Computed values

Formula; System; Functional; Remark; Result
interstitial H near the SiO2/Si(111) interface; 0.8 Å into the Si from interface 1, bonded to 2 Si at charge +1, bonded to 1 Si at charge -1; HISS; "one site in one model; a metastable level in HSE06; its depth differs with its charge; the same calculation in HSE06 missed its lab check"; E_t − E_v (0/-1), Si 1.13 eV
an O vacancy near the interface of HfO2/SiO2 on Si(001); 2.3 Å into the amorphous SiO2 from interface 3, the second interface of SiO2 with HfO2, at a site bonded to 2 Si; TASK; "one site in one model; one charge is only metastable; not converged with the cell's size; the same calculation in HSE06 missed its lab check"; E_t − E_v (+1/0), Si -1.51 eV